First-principles data

| Compound | Symmetry | Case | Functional | Remark | Surface energy [J/m²] |
|---|---|---|---|---|---|
| ScMoC2 | R-3m | (10-14) surface | r2SCAN | perhaps lowered by a distortion | 2.0 |
| cobalt tin telluride Co2Sn3Te3 | #148 | (11-20) surface, spin-paired calculation | r2SCAN | may be polar | 0.8 |
| GeSb2Te4 | C2/m | (100) surface | r2SCAN+rVV10 | - | 0.3 |
| Be2GeN2 (100) | #36 | - | r2SCAN | - | 1.5 |
| CS2 (carbon disulfide) | #64 | (112) surface | r2SCAN+rVV10 | - | 0.1 |
| hafnium tin oxide HfSnO4 | #14 | (101) surface | r2SCAN | - | 1.6 |
| BaIrSi3 | I4mm | (103) surface | r2SCAN | - | 1.0 |
| cobalt aluminum silicide CoAlSi6 | #148 | (3-2-12) surface, spin-paired calculation | r2SCAN | - | 1.3 |
| mercury nickel manganese oxide HgNiMn2O6 | #63 | (011) surface | r2SCAN+U | - | 1.1 |
| LiNiAsO4 | Pnma | (010) surface | r2SCAN+U | - | 0.8 |
| VPtB5P6O26 (001) | #30 | - | r2SCAN | - | 2.1 |
| NO2F (nitryl fluoride) | #9 | (201) surface | r2SCAN+rVV10 | - | 0.2 |
| iridium silicide Ir3Si2 | #167 | (10-14) surface | r2SCAN | - | 1.9 |
| Li2In3Sn3 | Imm2 | (031) surface | r2SCAN | - | 0.6 |
| intermetallic ZrTc2Zn (100) | #225 | - | r2SCAN+rVV10 | - | 1.8 |
| intermetallic MgAg2Sn (331) | #225 | - | r2SCAN | - | 0.5 |
| Al2GaZn4Au3Li10As10 (101) | #5 | - | r2SCAN | - | 0.5 |
| Li2Ti4O9 | P21/m | (110) surface | r2SCAN | - | 0.8 |
| Pb3WN4 | I-43m | (411) surface | r2SCAN | perhaps lowered by a distortion | 0.3 |
| KLaW2O8 (potassium lanthanum tungstate) | #82 | (100) surface | r2SCAN | - | 0.8 |
| indium tantalum nitride InTaN2 | #122 | (112) surface | r2SCAN+rVV10 | - | 0.9 |
| intermetallic Pd3CuZn5 (13-2) | #12 | - | r2SCAN | - | 1.2 |
| ZrSi | I41/amd | (114) surface | r2SCAN | - | 1.8 |
| manganese nickel aluminum germanide MnNi4Al2Ge | #166 | (01-18) surface | r2SCAN | - | 1.5 |
| magnesium mercury silicide Mg4Hg2Si | #123 | (100) surface | r2SCAN | - | 0.7 |
| Sc4Zr3O12 (scandium zirconate) | #2 | (112) surface | r2SCAN | - | 1.0 |
| titanium niobium vanadium oxide TiNb4V3O10 | #15 | (001) surface | r2SCAN+U | may be polar | 2.2 |
| yttrium molybdenum oxide Y2Mo4O15 | #14 | (111) surface | r2SCAN | - | 0.5 |
| intermetallic MgIn (112) | #123 | - | r2SCAN+rVV10 | - | 0.8 |
| Ga2MgSiN4 (112) | #121 | - | r2SCAN | may be polar | 2.8 |
| Zn2I5Cl (110) | #11 | - | r2SCAN | - | 0.1 |
| MgGeTeO6 (111) | #102 | - | r2SCAN | may be polar | 1.5 |